Computed values

compound, symmetry, system, theory, surface energy γ [J/m²]
monoclinic As4 Ga7 Ge1 Ni12 (11-1), #6, nonmagnetic calculation, r2SCAN, 1.45